Computed values

HSE06 predicts that Nb2V4N3 (space group C2) has a polycrystalline longitudinal elastic wave velocity v_l of 8.216 km s⁻¹, a shear sound speed (polycrystalline) of 4.437 km s⁻¹ and a Debye temperature from elastic constants of 659.3 K.

PET-OMAD-S (machine-learned potential) gives Mo3Cr (space group Pm-3n) a polycrystalline longitudinal elastic wave velocity v_l of 6.274 km s⁻¹, a shear sound speed (polycrystalline) of 3.119 km s⁻¹ and a Debye temperature from elastic constants of 426.9 K.